Computed values

C₃F₆ (P1̄); LDA; mean atomic volume 11.1 Å^3/atom
Pb₂ZrO₂Se₂ (I4/mmm), +2% [110] uniaxial strain; LDA; theoretical Eg^dir 1.591 eV
Cs₂CdGeO₄ (I4̄); HSE06; mean atomic volume 19.8 Å^3/atom
RhNi₂Cu₂Al₅ (P4mm); optB88-vdW (remark: doubtful: it includes the strain energy of another functional's geometry); formation energy -0.54 eV per atom
Ba₄Hf₃O₁₀ (I4/mmm), -3% [001] uniaxial strain; PET-OMAD-S (machine-learned potential); total energy per atom referenced to zero strain 10.15 meV/atom; axial stress under uniaxial loading (tensile positive) -7.415 GPa
Hf₂ZrNiSi₄ (Pmm2); PBEsol; formation energy -0.57 eV per atom
Se2F (C2/m); r2SCAN+D3(BJ); mean atomic volume 19.7 Å^3/atom
Ta5Pd2 (I4/mmm), +1.2% uniaxial strain along [100]; PBEsol; DOS near EF (about ±0.2 eV) 0.832 states/eV per atom; total energy per atom referenced to zero strain 1.257 meV/atom; axial stress under uniaxial loading (tensile positive) 1.747 GPa
beta-MgMoO4 (C2/m), +1.5% uniaxial strain along [100]; r2SCAN; electron band mass 3.32 m_e
WMoPAs₃ (Cm); PBEsol; mean atomic volume 16.0 Å^3/atom
C₁₀H₈I₂N₂Pt (C2/c), at 2 GPa; HSE06+D3; lattice parameter a 16.79 angstrom; b lattice parameter 9.582 angstrom; unit cell dimension c 7.131 angstrom; ρ 3.730 g cm⁻³; mean NN distance 1.298 angstrom; shortest C–neighbor distance in the first coordination shell 1.080 angstrom
PbSnTe₂ (P1); rev-vdW-DF2; ρ 7.342 g cm⁻³; mean NN distance 2.993 angstrom; lattice parameter a 8.111 angstrom; b lattice parameter 8.117 angstrom; unit cell dimension c 9.043 angstrom
KCuC₂ (P4/mmm); SevenNet-0 (machine-learned potential); minimum optical phonon frequency ω_min at the Γ point (imaginary modes negative) 60.87 1/cm
Nb₃CrAl₂C₂ (P3m1); HSE06; c33 306.9 GPa; c44 158.6 GPa; Poisson's ratio (Voigt–Reuss–Hill average) 0.235; longitudinal acoustic velocity (polycrystalline average) 7.510 km s⁻¹; S-wave velocity of the polycrystalline material 4.422 km s⁻¹; elastic Debye temperature θD 613.1 K
ordered W₀.₅Mo₀.₅Pt (P4/mmm); MS2; formation energy -0.26 eV per atom
La2Pd3CuAl4 (P-4m2); r2SCAN (remark: doubtful); DOS near EF (about ±0.2 eV) 0.651 states/eV per atom
SrRuTeO6 (P312); HSE06; net magnetization 0.22 Bohr magnetons per atom
Ba₃ZnSe₄ (R3̄c), [0001] axis strained by +1.6%, remaining dimensions unchanged; GW (G0W0 from HSE06); onset of the high-absorption region (α ≥ 10/μm) 3.889 eV; reflectance at 589 nm 15.24 %; index of refraction at 589 nm 2.280; extinction coefficient k at 589 nm 0.000; index of refraction at 193 nm 2.770; extinction coefficient k at 193 nm 1.590
CoPt₂Ni₅ (I4/mmm), +0.75% [001] uniaxial strain; PBEsol; mean atomic volume 11.7 Å^3/atom
BeTiIrAl (F4̄3m); PBEsol; compression modulus 190 GPa
pyrochlore bismuth stannate; r2SCAN; theoretical Eg^dir 3.465 eV
Zr2PdNiCu2In2 (P-4m2); PET-OMat-S (machine-learned potential); minimum optical phonon frequency ω_min at the Γ point (imaginary modes negative) 43.56 1/cm
BaTiSe3 (P3m1), +1.5% shear strain between [0001] and [11-20]; PBEsol; mean NN distance 2.688 angstrom; shortest Ba–neighbor distance in the first coordination shell 3.121 angstrom; longest Ba bond length in the first coordination shell 3.380 angstrom
C₅H₁₂N₂S (P2₁/c), at 0.5 GPa; r2SCAN+D3(BJ); theoretical Eg^dir 4.259 eV